{"formula": "BaCrP2O7", "sg": "P-1", "xc": "r2SCAN, with a whole hole", "X-ray absorption cross section at the first maximum of the oxygen K edge in the full-core-hole approximation [Mb]": 1.610, "position of the lowest-energy peak in the oxygen K-edge X-ray absorption spectrum calculated with a full 1s core hole [eV]": 536.5, "O K-edge E0 (first inflection, FCH) [eV]": 534.1, "O K-edge XAS energy at maximum intensity, E_max (FCH) [eV]": 536.5}